First-principles data

Calculations on YAl2BN4 in P3m1 with MACE-MPA-0 (machine-learned potential) yield an E_form of -0.85 eV per atom.
Calculations on an ultrathin sheet of molybdenum(IV) sulfide (-0.8% in-plane uniaxial strain perpendicular to the shortest lattice vector) with LDA yield a computed energy gap of 1.92 eV.